{"formula": "aluminum nitride", "sg": "R3m", "case": "+1.6% [0001] uniaxial strain, lateral dimensions fixed", "xc": "HSE06+BSE", "refractive index n at 589 nm with electron-hole interaction": 2.180, "experimental value": "unstrained AlN (wurtzite, P63mc): refractive index = 2.2 (300 K)"}
{"formula": "Al₃BN₄", "sg": "P4̄3m", "case": "under biaxial strain of +1% in the (110) plane", "xc": "HSE06+BSE", "refractive index n at 589 nm with electron-hole interaction": 2.229}
{"formula": "magnesia", "sg": "P3m1", "case": "sheared by +2.4% between the [11̄00] and [112̄0] axes", "xc": "HSE06+BSE", "refractive index n at 589 nm with electron-hole interaction": 1.792, "experimental value": "unstrained MgO (periclase, Fm-3m): refractive index = 1.735 (at 589 nm)"}
{"formula": "BaSr5Si2O10", "sg": "Fmm2", "case": "-2.4% biaxial strain in the (001) plane", "xc": "G0W0+BSE", "refractive index n at 589 nm with electron-hole interaction": 1.881}